Computed values

According to GGA-PBE, a substitutional silicon impurity at the bismuth site in a sheet of BiTeI (bismuth telluroiodide) (25% Si-doped, at an in-plane biaxial strain of +0.75%) has a computed largest gap near EF of 0.417 eV and a computed ε(lowest unoccupied) − ε(highest occupied) of 0.148 eV.
At the GGA-PBEsol level, loellingite iron diarsenide shows a computed largest gap near EF of 0.219 eV and a computed ε(lowest unoccupied) − ε(highest occupied) of 0.219 eV. Experiment gives it a band gap of 0.2 eV (marcasite/loellingite type, 300 to 550 K, thermal gap, from slope Eg/2kT, resistivity vs temperature).
According to HSE06@PBE, KAs4O6Cl [P6/mmm] has a computed largest gap near EF of 4.380 eV and a computed ε(lowest unoccupied) − ε(highest occupied) of 4.380 eV.
According to PBE0@PBE, neutral antisite germanium on the zinc sublattice (site 1 of 2) in Zn2GeSiN4 [Pc, no. 7] (cell size N_atoms = 32) (remark: doubtful) has a computed largest gap near EF of 2.542 eV.